DFT results

Compound  System  Method  Remark  Result
a-SiO2 with a surface OH coverage of 4.1 per nm²  reaction O-H* + WCl5 → O-WCl4* + HCl at a full inhibitor layer of acetic acid (bound by AcOH + OH* → C2H3O2* + H2O; 3.4 per nm²), less one molecule per cell,, in-plane cell area 1.45 nm², pressure of the gas 10 Pa  transition-state theory on r²SCAN+rVV10  not checked against measurements; an unconfirmed saddle; one patch of a glass that a learned potential made; the slab has a lower form; with estimated vibrations  activation energy of the reaction from the adsorbed state, from the local Arrhenius slope at 400 °C 1.39 eV; log10 of the frequency factor for reaction of the adsorbed molecule in s⁻¹ at 400 °C 13.2; log k (base 10, k in s⁻¹) for the surface reaction from the adsorbed state at 400 °C 2.8; log10 of the reaction probability per impingement at T = 400 °C -5.5
amorphous Si3N4 with 4.3 NH2 and 4.3 NH per nm²  reaction [C4H11O3Si]* + Mo(CO)6 → [C4H11O3Si]Mo(CO)5* + CO at a full inhibitor layer of butyltrihydroxysilane (bound by Si(nBu)(OH)3 + NH2* → SiC4H11O3* + NH3; 3.4 per nm²), 1.16 nm² cell, gas at 10 Pa  transition-state theory on HSE06-D3(BJ)//r²SCAN+rVV10  not checked against measurements; from a constrained structure, not a true saddle; its edge-sharing tetrahedra may be unusually reactive; one patch of a glass that a learned potential made; the slab has a lower form; with estimated vibrations  activation energy of the reaction from the adsorbed state, from the local Arrhenius slope at 250 °C 1.79 eV; log k (base 10, k in s⁻¹) for the surface reaction from the adsorbed state at 250 °C -5.0; log10 of the reaction probability per impingement at T = 250 °C -17.3